At the PET-OMat-S (machine-learned potential) level, Hg$_{4}$P (#166) (remark: doubtful: it relaxed to a cell whose proportions differ from the given one's by over 8%) shows a lowest zone-center optical phonon frequency (negative if imaginary) of -71.58 cm⁻¹.
According to PBE+D3(BJ), CdPb3O4 (P4mm) (on the lattice of CdSn3O4) (remark: doubtful) has an average electron effective mass of 1.37 m_0.
When CdSe (P63mc) is measured, the band gap is 1.8 eV (295 K). According to GW (G0W0 from PBE), hexagonal CdSe has a calculated electronic band gap of 1.22 eV.
According to PBE+D3, 1T-SnSe2 (P-3m1) (+2% uniaxial strain along [1-100], other dimensions held) has an E(ε) − E(0) of 2.937 meV atom⁻¹ and a stress along the uniaxial loading direction (positive for tension) of 1.870 GPa.
Experiment gives unstrained InGaP2 (phase not stated) a band gap of 1.8 eV. According to HSE06@PBE, InGaP2 (P3m1) (+0.8% biaxial strain in the (0001) plane) has a calculated electronic band gap of 1.32 eV.
At the PET-OMat-S (machine-learned potential) level, SbAlNAs (#156) (remark: without LO-TO splitting) shows a highest phonon wavenumber at q = 0 (without LO–TO splitting) of 581 cm⁻¹.
At the DFT-PBE level, ScGaN$_{2}$ (#115) (+4.5% strain applied along the [100] axis) shows an average electron effective mass of 0.29 m_0.
Experiment gives Ta2O5 (phase not stated) a band gap of 3.9 eV. At the LAK level, B-Ta$_{2}$O$_{5}$ (#15) shows a calculated electronic band gap of 3.79 eV.
At the DFT-PBE level, BeGa$_{2}$O$_{4}$ (#11) (+2.4% equibiaxial strain in (001)) (remark: without LO-TO splitting) shows a highest phonon wavenumber at q = 0 (without LO–TO splitting) of 802 cm⁻¹.
According to DFT-PBEsol, Sr$_{2}$ZrTiO$_{6}$ (#99) has a ρ of 5.231 g/cm3, a mean nearest-neighbor separation of 2.100 angstrom and a unit-cell edge length a of 4.000 angstrom.
According to rVV10, Sn$_{2}$C$_{3}$ (#166) has a ΔE$_{f}$ of 1.05 eV per atom.
According to DFT-PBE, L10 CoPt (#123) (remark: without LO-TO splitting) has a highest phonon wavenumber at q = 0 (without LO–TO splitting) of 207 cm⁻¹.
According to DFT-PBEsol, ZrHfO4 (P21/c) (-1.5% uniaxial strain along [001]) has a lowest zone-center optical phonon frequency (negative if imaginary) of 83.89 cm⁻¹.
As measured, W (Im-3m) has a shear modulus of 160.6 GPa (bcc), a Young's modulus of 407 GPa (bcc, 293 K), a C11 of 501 GPa (bcc) and a C12 of 205.8 GPa (single crystal, 293 K, ultrasonic). According to DFT-PBE, bcc W has a density of electronic states g(E) within roughly 0.2 eV on either side of the Fermi level of 0.454 states/eV per atom, an average band velocity magnitude at E$_{F}$ of 8.259 10⁵ m/s, an arithmetic mean of the Voigt and Reuss shear moduli of 151.8 GPa, an isotropic Young's modulus in the Voigt–Reuss–Hill (VRH) scheme of 391.0 GPa, a C11 of 520.8 GPa and a C12 of 199.7 GPa.
At the SevenNet-0 (machine-learned potential) level, NbNiSi (#129) shows an average volume per atom of 15.6 Å3/atom.
At the DFT-PBE level, SrSc$_{2}$HfO$_{6}$ (#155) shows an orientationally averaged effective hole mass (harmonic average) of 0.843 m_0.
At the r2SCAN+rVV10 level, InGa$_{7}$Se$_{8}$ (#156) (+3.6% [1$\bar{1}$00]/[0001] shear strain) shows an orientationally averaged effective hole mass (harmonic average) of 0.306 m_0.
According to DFT (LDA), ZrW$_{4}$Ti$_{3}$Si$_{8}$ (#6) (remark: doubtful: it includes the strain energy of another functional's geometry) has a ΔE$_{f}$ of -0.44 eV per atom.
According to DFT-PBE, Hg2MoO4 (I4/mmm) has a ρ of 8.716 g/cm3, a mean nearest-neighbor separation of 2.142 angstrom, a unit-cell edge length a of 3.794 angstrom, a length of lattice vector c of 14.85 angstrom and a mean bond length between the Mo site and its 4 nearest neighbours of 1.897 angstrom.
At the DFT-PBEsol level, AgCu$_{7}$O$_{4}$ (#12) (+4.5% biaxial strain parallel to (001), zero out-of-plane strain) shows an E(ε) − E(0) of 32.58 meV atom⁻¹ and a half-trace of the in-plane stress tensor (compression negative) of 8.069 GPa.
According to DFT (LDA), TiSi (#65) (-2.4% strain along the [001] axis, no transverse cell relaxation) has a density of electronic states g(E) within roughly 0.2 eV on either side of the Fermi level of 0.548 states/eV per atom and a stress along the uniaxial loading direction (positive for tension) of -7.114 GPa.
According to HSE06@PBE, BaPbHf2O6 (P4/mmm) (+1.6% biaxial strain in the (001) plane, other dimensions held) (remark: doubtful: the step to a band edge, which was taken from another method's bands, may not hold here) has a calculated smallest direct gap of 4.931 eV.
At the PBE+D3(BJ) level, BiSbGa$_{2}$Te$_{6}$ (#6) shows a density of electronic states g(E) within roughly 0.2 eV on either side of the Fermi level of 0.364 states/eV per atom.
At the rev-vdW-DF2 level, WOSe (P-6m2) (-4.5% uniaxial strain along [0001]) shows a calculated electronic band gap of 0.00 eV.